{"compound": "SrFeOSe", "space_group": "Pnma", "method": "DFT-HSE06", "calculated E_gap [eV]": 2.74}
{"compound": "C16H12O", "space_group": "P-1", "method": "DFT-HSE06", "calculated E_gap [eV]": 3.86}
{"compound": "Y3GeO7", "space_group": "C2221", "method": "GW (G0W0 from r2SCAN)", "calculated E_gap [eV]": 1.68}
{"compound": "Tl2MgSn2S6", "space_group": "C2/m", "method": "DFT-HSE06", "calculated E_gap [eV]": 1.49}